DFT results

HSE06 on r2SCAN geometries predicts that a Zn atom (bonded to 4 O at 1.87 to 2.09 Å) in amorphous Ga-Zn oxide (Ga:Zn = 1:5) (defect-free, quenched sample 7) (remark: such values missed their lab check; a learned potential made the glass) has a ⁶⁷Zn quadrupole coupling constant (C_Q) of -27.2 MHz.

HSE06 on r2SCAN geometries gives a Zn atom (bonded to 3 O and 1 H; to 4 O without the defect; 1.72 Å from the defect) at an O vacancy holding one H (charge +1; as H on metal; the missing O was bonded to 1 In and 3 Zn; nearest metals Zn at 2.0 Å, Zn at 2.2 Å, In at 2.6 Å, Zn at 2.7 Å and Zn at 3.2 Å) in a-In-Zn-O (cation ratio In:Zn = 1:5) (remark: such values missed their lab check; a learned potential made the glass) a ⁶⁷Zn quadrupole coupling constant (C_Q) of 16.7 MHz.

r²SCAN gives a Zn atom (bonded to 5 O; 3.35 Å from the defect) at interstitial H (charge +1; as a hydroxyl; nearest metals Zn at 2.5 Å, Zn at 2.6 Å, Zn at 2.6 Å, Zn at 2.7 Å and Zn at 2.9 Å) in a-In-Zn-O (cation ratio In:Zn = 1:2) (remark: such values missed their lab check; a learned potential made the glass) a ⁶⁷Zn quadrupole coupling constant (C_Q) of -8.1 MHz and an asymmetry parameter η of the electric field gradient tensor of 0.77.

LAK on r2SCAN geometries predicts that a Zn atom (bonded to 4 O; 2.37 Å from the defect) at interstitial H (charge -1; as a hydroxyl; nearest metals Zn at 2.3 Å, Zn at 2.4 Å, Zn at 2.6 Å, Zn at 2.7 Å and Ga at 3.0 Å) in amorphous Ga-Zn oxide (Ga:Zn = 1:2) (remark: such values missed their lab check; a learned potential made the glass; metals trap two of the electrons, and in HSE06 such forms are almost never as stable as charge +1; includes a lasting rearrangement of the glass) has a ⁶⁷Zn quadrupole coupling constant (C_Q) of 16.5 MHz.